Computed values

Crystal & System & Method & Remark & Energy cost of desorbing the gaseous product from the surface [eV] \\
\hline
H-covered InP(001)-2×2 & reaction Ga(C2H5)3(g) + H* → Ga(C2H5)2* + C2H6(g) (exchange with a surface group; the molecule's C atom bonds to the surface group's H atom, and the rest of the molecule stays on the surface) at a surface P atom, one H adsorbed on each dimer, 1.39 nm² slab cell & RPBE//r2SCAN+rVV10 & not checked against measurements; includes a rearrangement after desorption & -0.69 \\